First-principles data

Formula, Symmetry, System, Theory, Formation energy [eV]
LaPd₂Ga₃, No. 191, "neutral interstitial Ga (Gaᵢ), 36-atom cell, from the pure elements", SevenNet-l3i5 (machine-learned potential), 1.2